First-principles data

Compound & Space group & System & Method & Remark & Atomic spin population (Voronoi partitioning) [electrons] \\
\hline
monoclinic HfO$_2$ & P2$_1$/c, No. 14 & ($\mathrm{Ba_{Hf}}$–$\mathrm{Ta_{Hf}}$) defect complex, charge 0, spin 1/2, about C1 symmetry, nucleus: Hf with 7 O at 2.00 to 2.77 Å, 2.77 Å from the atom with the most spin & PBEsol on HSE06 geometries & this charge is never the stable one & -0.005 \\